r2SCAN+rVV10 run on MgGa2SiAs4 (Pmn21, orthorhombic), (110) slab finished: surface energy = 0.7 J/m2
r2SCAN run on osmium dioxide (OsO2) (P42/mnm, tetragonal) finished: largest atomic moment = 0.49 μB, magnetisation = 0.00 T, size of the spin polarisation at Fermi level = 0.00 %, lead of parallel spins over the best other order = -7 meV per magnetic atom
strained cells' levels (r2SCAN, without spin-orbit coupling) run on CaAl2Si2-type BaCd2As2 (P-3m1) finished: holes' deformation potential = 1.9 eV
HSE06 run on NaAgAs2 (Pna21, orthorhombic) finished: computed band gap = 0.9 eV
r2SCAN+rVV10 run on MgCdI4 (P-3m1) finished: shear modulus = 10 GPa, Young's modulus = 25 GPa
r2SCAN run on PbGeF6 (R-3, rhombohedral) finished: energy of formation = -2.7 eV/atom
r2SCAN+U run on Ruddlesden-Popper dicalcium manganate (I41/acd, tetragonal) finished: net moment = 0.0 μB/atom
r2SCAN+rVV10 run on TlCu2S2 (I4/mmm, tetragonal) finished: density = 7.01 g/cm³, energy above competing phases = -19 meV/atom, cohesive energy = 3.71 eV/atom, states at Fermi level = 0.50 per eV per atom
r2SCAN run on bismuth niobate (BiNbO4) (P2/c, monoclinic) finished: electronic permittivity by r2SCAN = 6.32
r2SCAN run on pyrochlore lanthanum stannate, (110) slab finished: surface energy = 1.2 J/m2
r2SCAN+rVV10 with independent particles and HSE06's gap, at long wavelengths run on Zn3Ga2Te4 (Pmm2, orthorhombic) finished: long-wave birefringence by independent particles = 0.087, long-wave refractive index by independent particles = 3.09
r2SCAN run on Ta7Fe17Ga8 (I4mm, tetragonal) finished: bulk modulus = 160 GPa
r2SCAN run on SrCo2Al9 (P6/mmm), spin-orbit: if heavy finished: resistivity at 300 K of a square wire 8 nm wide in r2SCAN, with any correction for spin-orbit coupling = 24.0 μΩ cm, thermal conductivity of the electrons at 300 K = 60.00 W/(m K)
r2SCAN run on ordered Ta0.5Nb0.5Ge0.5Si1.5 (P4mm, tetragonal), (110) slab finished: surface energy = 2.0 J/m2
r2SCAN+rVV10, from the Fermi surface run on Sc3Se4 (C2/m, monoclinic) finished: mean plasma frequency = 3.11 eV
r2SCAN+rVV10 run on NaSn2N2 (R-3m) finished: net moment = 0.0 μB/atom